Crystal & Symmetry & Case & Theory & Remark & Result \\
\hline
BaSnZr$_2$O$_6$ & Pmm2, no. 25 & - & PBEsol & doubtful & hole effective mass (harmonic mean over directions) 2.234 m_e \\
B$_4$N$_3$P & P$\bar{6}$m2, no. 187 & - & HSE06@PBE & - & theoretical band gap E$_g$ 0.37 eV \\
SnSiGeO$_6$ & P1, no. 1 & biaxial ε$_∥$ = +0.8%, (010) plane & PBEsol & - & average electron effective mass 0.47 m_e \\
Cs$_3$BiSbCl$_9$ & P3m1, no. 156 & - & PBE & - & ΔE$_f$ -1.50 eV per atom \\
HfSi$_3$O$_8$ & C2/m, no. 12 & - & HSE06@PBE & - & theoretical band gap E$_g$ 5.45 eV \\
InGaSe$_2$Te & R3m, no. 160 & - & r2SCAN+D3(BJ) & - & atomic volume 25.3 Å³ per atom \\
ordered Cd$_{0.75}$Hg$_{0.25}$S & P3m1, no. 156 & - & TPSS & - & theoretical lowest direct bandgap 0.715 eV \\
WAl5 & P6322 & -0.8% uniaxial strain along [0001] & LDA & - & theoretical band gap E$_g$ 0.00 eV \\
ordered Al$_{0.2}$Sc$_{0.8}$N & R$\bar{3}$m, no. 166 & biaxial ε$_∥$ = +2%, (0001) plane & PET-OMat-S (machine-learned potential) & - & strain energy per atom 12.56 meV per atom; average in-plane stress (σ$_{xx}$ + σ$_{yy}$)/2 (tensile > 0) 8.973 GPa \\
ordered Ge$_{0.625}$Si$_{0.375}$ & P3m1, no. 156 & ε_[0001] = -1.2%, uniaxial & PBEsol & - & strain energy per atom 1.659 meV per atom; uniaxial stress (+ tensile, − compressive) -2.015 GPa \\
Ca2MoFeSi2 & P-4m2 & at 3 GPa & PBEsol & - & atomic volume 18.7 Å³ per atom \\
SnSi$_4$CGe$_4$ & Cm, no. 8 & biaxial ε$_∥$ = +1.6%, (001) plane & PBEsol & - & atomic volume 20.1 Å³ per atom \\